* gas-phase protolysis Hf(N(CH3)2)3Cp + HCl → Hf(N(CH3)2)2CpCl + HN(CH3)2: ωB97X-D3(BJ) r(Hf–Cl) for the bond formed in the first product 2.41 Å, Mayer bond order (MBO) of the newly formed Hf–Cl bond in the first product 1.01, Hirshfeld charge of Hf in the first product 0.58 e, d(H–N) of the new bond in the second product 1.01 Å, second-product Mayer bond order for the newly created H–N bond 0.98